| compound | system | method | remark | result |
|---|---|---|---|---|
| non-crystalline InGaZnO₄ | Ga atom (bonded to 4 O; 3.99 Å from the defect) at an O vacancy holding one H (charge +1; as H on metal; the missing O was bonded to 1 In, 1 Ga and 2 Zn; nearest metals Ga at 2.0 Å, Zn at 2.2 Å, Zn at 2.4 Å, In at 3.0 Å and Ga at 3.1 Å) | LAK on r2SCAN geometries | such values missed their lab check; a learned potential made the glass | quadrupole coupling C_Q of ⁷¹Ga -14.5 MHz |
| GaN | V_N defect, charge 0, spin 1/2, about Cs symmetry, nucleus: Ga with 3 N at 1.95 to 2.00 Å, 3.16 Å from the atom with the most spin, mean of 2 alike | HSE06 | the isotropic part lacks core polarization | isotropic ⁶⁹Ga hyperfine coupling a 711 MHz; axial ⁶⁹Ga hyperfine coupling b (A∥ = a + 2b) 31.9 MHz |
| In-Ga-Zn oxide (amorphous, 5:1:3 metal atomic ratio) | In atom (bonded to 6 O; 3.49 Å from the defect) at interstitial H (charge -1; as H on metal; nearest metals In at 1.9 Å, In at 2.1 Å, Ga at 2.2 Å, Zn at 3.0 Å and Zn at 3.1 Å) | r²SCAN | not checked against measurements; a learned potential made the glass; usually not the lowest form at this charge; without the cell's charged background, about 0.2 eV higher per unit of positive charge; with the core hole its sign may differ | initial-state In 1s binding-energy shift (relative to its element's mean in the defect-free film) -0.17 eV; initial-state In 1s binding-energy shift (relative to the same atom without the defect) 0.08 eV |
| amorphous HfO₂ surface bearing 6.7 OH groups per nm² | reaction O-H* + Hf(NMe2)4 → O-Hf(NMe2)3* + HNMe2 (Hf(NMe2)4 = tetrakis(dimethylamido)hafnium) at a full inhibitor layer of aniline (bound by aniline + OH* → C6H6N* + H2O; 4.2 per nm²), less one molecule per cell,, 1.19 nm² cell, gas at 10 Pa | transition-state theory on rev-vdW-DF2//r2SCAN+rVV10 | not checked against measurements; a surface atom is drawn up, over an unknown barrier; an unconfirmed saddle; one patch of a glass that a learned potential made; with estimated vibrations | log10 of the net rate per site in s⁻¹, ignoring competing reactions (150 °C) -11.6; log10 of the net rate per site in s⁻¹, ignoring competing reactions (250 °C) -10.6; log10 of the net rate per site in s⁻¹, ignoring competing reactions (350 °C) -9.8 |
| gaseous CHCCHCHCCH | 10 Pa in 100 Pa of N2 | unimolecular rate theory on ωB97M(2)//PBE0-D3(BJ) | the same calculation in ωB97M-V missed its lab check on main-group rates; faster routes may be missing | log10 of an upper bound on the total one-step unimolecular decomposition rate in s⁻¹ (100 °C) -43.4; log10 of an upper bound on the total one-step unimolecular decomposition rate in s⁻¹ (200 °C) -30.4; log10 of an upper bound on the total one-step unimolecular decomposition rate in s⁻¹ (300 °C) -22.0; log10 of an upper bound on the total one-step unimolecular decomposition rate in s⁻¹ (400 °C) -16.1 |
| Ga-Zn-O in the amorphous phase (Ga:Zn at. ratio 1:1) | Zn atom (bonded to 4 O; 3.64 Å from the defect) at an O vacancy holding two H (charge +2; as one H on metal and a hydroxyl; the missing O was bonded to 2 Ga and 1 Zn; nearest metals Ga at 1.7 Å, Ga at 2.1 Å, Zn at 2.2 Å, Zn at 3.3 Å and Zn at 3.5 Å) | r²SCAN | not checked against measurements; a learned potential made the glass; without the cell's charged background, about 0.2 eV higher per unit of positive charge; with the core hole its sign may differ | initial-state Zn 1s binding-energy shift (relative to its element's mean in the defect-free film) -0.22 eV; initial-state Zn 1s binding-energy shift (relative to the same atom without the defect) 0.12 eV |
| Cu self-diffusion in bulk fcc Cu | - | r²SCAN | this method missed its lab check | activation energy including any defect formation 1.96 eV |
| hydrogenated amorphous silicon carbide (SiC:H) with 42% H (modelled as Si40C44H60) | reaction Si-H + HF → Si-F + H2 of one molecule with one Si-H bond, at one 1.49 Å bond picked for a low transition state, with the attacked Si bonded to H at 1.49, C at 1.85, C at 1.93 and C at 1.97 Å, and the leaving H to 1 Si, in the product | r2SCAN+rVV10 | the glass is a bond-switching model | distance from the attacked Si to the molecule's F 1.63 Å |